Calculated properties

Calculations on layered perovskite distrontium ruthenate with SevenNet-0 (machine-learned potential) yield a ΔE<sub>f</sub> of -2.1 eV/atom.
With GGA-PBEsol, we obtain for Zn at the vanadium position in α-vanadium(V) oxide in Pmmn (1-in-8 replacement) (remark: doubtful: the moment doesn't fit the electron count, so bands are partly filled on this k-mesh) a net spin magnetisation per cell of 2.354 μB and a largest atomic spin magnetic moment of 1.287 μB.
Calculations on a (11-20) surface slab of KTl (approximately 11 Å thick, with Ga on the outermost Tl sites) with GGA-PBEsol yield a mean distance to the closest neighbouring atom of 3.236 Å, a vertical distance between the top and bottom atoms of 8.789 Å and a substituent–host NN distance in the slab of 2.747 Å.
With BEEF-vdW, we obtain for Ga at the Al position in tetragonal Al<sub>2</sub>NbRu<sub>3</sub> in P4/mmm (1-in-8 replacement) an average DOS within approximately ±0.4 eV of the Fermi level of 0.467 states/eV per atom.
Calculations on Li2SrSnSe4 in I-42m with HSE yield a theoretical energy gap of 2.6 eV.
With BEEF-vdW, we obtain for the rhombohedral AuCMn<sub>2</sub>(11-20) surface in R-3m (slab thickness = 8.6 Å) a magnetic moment of 1.3 μB/atom.
With r²SCAN, we obtain for a (0001) slab of hexagonal cadmium(II) oxide (CdO) in P6<sub>3</sub>/mmc (slab thickness = 7.1 Å) a surface energy of 0.6 J/m2. When CdO (Fm-3m) is measured, the mean surface energy is 0.5 J/m² (rough surface enthalpy from heat of dissolution of powder, heat of solution calorimetry).
With LDA, we obtain for the tetragonal NbPd<sub>2</sub>Zr<sub>3</sub>(110) surface in P4/mmm (slab thickness = 9.5 Å) a workfunction of 3.5 eV.
Calculations on tetragonal AlCaGa<sub>2</sub>Mg in I-4m2 with GGA-PBEsol yield an average DOS within approximately ±0.2 eV of the Fermi level of 0.248 states/eV per atom, a Hill shear modulus of 42.24 GPa, an isotropic Young's modulus in the Voigt–Reuss–Hill (VRH) scheme of 101.5 GPa, a single-crystal elastic constant C11 of 102.6 GPa, a single-crystal elastic constant C12 of 35.26 GPa and a single-crystal elastic constant C13 of 26.02 GPa.
Calculations on a neutral S vacancy (site 4 of 4) in monoclinic HfNb<sub>2</sub>S<sub>8</sub>Zr in C2/m (24-atom supercell, referenced to the pure elements) with HSE06+D3(BJ) (remark: doubtful: it includes the strain energy of another functional's geometry) yield an energy of formation of 4.4 eV.
Calculations on the hexagonal MgNi<sub>3</sub>(0001) surface in P6<sub>3</sub>/mmc (slab thickness = 6.2 Å) with GGA-PBEsol yield an average DOS within approximately ±0.2 eV of the Fermi level of 1.329 states/eV per atom, a spin polarization P close to the Fermi level of -68.81 %, a largest atomic spin magnetic moment of 0.566 μB, a spin-orbit-induced magnetic anisotropy energy (positive for an easy axis) of -0.078 meV per atom, an E<sub>MCA</sub>/A of the film (> 0 for easy axis) of -0.655 mJ/m² and an orbital moment of the most magnetic element of 0.038 μB.
Calculations on W at the Co position in cubic AlCoMn<sub>2</sub> in F-43m (W doping level: 12.5%) with BEEF-vdW yield a theoretical gap between the highest occupied and lowest unoccupied levels of 0.000 eV.
Calculations on a neutral S vacancy in tetragonal Na<sub>6</sub>O<sub>9</sub>S<sub>2</sub> in I4/mmm (34-atom supercell, referenced to the pure elements) with SevenNet-l3i5+D3(BJ) (machine-learned potential) yield an energy of formation of 13.7 eV.
Calculations on Si substituting for N (site 3 of 8) in InAlN2 in Pm (1 in 16) with MS2 yield a net spin magnetisation per cell of 1 μB and a largest atomic spin magnetic moment of 0.196 μB.
Calculations on the (110) surface of Ba2Sr8Mg in C2/m (12.1 Å film) with GGA-PBEsol yield an average DOS within approximately ±0.2 eV of the Fermi level of 1.552 states/eV per atom.
With MEAM (force field), we obtain for monoclinic Cu<sub>3</sub>Pd<sub>8</sub> in C2/m a lowest zone-centre optic mode frequency (negative when imaginary) of 58.01 cm^-1.
Calculations on the cubic CoMn<sub>3</sub>(110) surface in Fm-3m (slab thickness = 6.0 Å) with r²SCAN yield a surface energy of 1.8 J/m2.
With SOGGA, we obtain for the (010) surface of CsNa2F3 in Immm (6.9 Å film) a theoretical minimum direct energy gap of 4.691 eV.
Calculations on a neutral Te vacancy (site 2 of 4) in trigonal Hf<sub>2</sub>Se<sub>2</sub>Te<sub>4</sub>Zr in P3m1 (36 atoms/cell) with rVV10 yield an average DOS within approximately ±0.4 eV of the Fermi level of 0.355 states/eV per atom.
Calculations on Sc2ZnAl3 in P63/mmc with GGA-PBEsol yield an average DOS within approximately ±0.4 eV of the Fermi level of 0.691 states/eV per atom.
With LDA, we obtain for the tetragonal BaFMnP(100) surface in P4/nmm (slab thickness = 5.9 Å) a magnetic moment of 0.6 μB/atom.
With PET-OMAD-S (machine-learned potential), we obtain for tetragonal Cu<sub>8</sub>Ti in I4/mmm a single-crystal elastic constant C44 of 84.66 GPa, a Hill-averaged Poisson ratio of 0.359, a longitudinal wave speed c<sub>L</sub> in a polycrystal of 4.998 km s⁻¹, a polycrystalline transverse sound velocity of 2.347 km s⁻¹ and a Debye temperature Θ<sub>D</sub> from the average sound velocity of 344.7 K.
With r²SCAN, we obtain for the orthorhombic K<sub>2</sub>PtSb<sub>2</sub>(100) surface in Cmcm (slab thickness = 13.8 Å) an IP of 3.0 eV.
With PBEsol+DMFT, we obtain for Cr at the Ge position in Heusler Co<sub>2</sub>GeMn (1-in-8 replacement) a largest long-lived d-shell local moment in the paramagnetic state of 3.387 μB and a largest instantaneous d-shell moment m<sub>inst</sub> of 3.566 μB.
Calculations on Pt substituting for Pd in ZrPd2O6 in P-31m (1 in 6) with r²SCAN yield a substitutional energy of -0.5 eV.
Calculations on a neutral Br vacancy in trigonal Br<sub>6</sub>GeRbSb in P312 (27 atoms/cell) with LDA yield a net spin magnetisation per cell of 1 μB and a largest atomic spin magnetic moment of 0.249 μB.
With r²SCAN+D3(BJ)-ATM, we obtain for the monoclinic LiNaSe<sub>2</sub>Zn(010) surface in C2/m (slab thickness = 8.1 Å) an IP of 5.0 eV.
Calculations on Bi at the Te position in rhombohedral AlCdSbTe in R3m (1-in-7 replacement) with MS0 (remark: doubtful) yield a net spin magnetisation per cell of 0.485 μB and a largest atomic spin magnetic moment of 0.096 μB.
With PET-OMat-S (machine-learned potential), we obtain for La at the Sc position (next to 8 Mg and 6 Sc) in tetragonal CaMg<sub>5</sub>Sc<sub>4</sub> in P4/mmm (1-in-16 replacement) a substitutional energy of 0.1 eV.
With LDA, we obtain for P at the As position in cubic AsMn<sub>2</sub>V in Fm-3m (1-in-8 replacement) (remark: doubtful: it includes the strain energy of another functional's geometry) a substitutional energy of -1.1 eV.
With MS1, we obtain for a (110) surface slab of SrTl (≈8-Å-thick layer) an average DOS within approximately ±0.2 eV of the Fermi level of 0.806 states/eV per atom.
Calculations on a (110) slab of cubic yttrium hexaboride (YB<sub>6</sub>) in Pm-3m (slab thickness = 14.4 Å) with HSE (remark: doubtful: it includes the strain energy of another functional's geometry) yield a surface energy of 2.9 J/m2.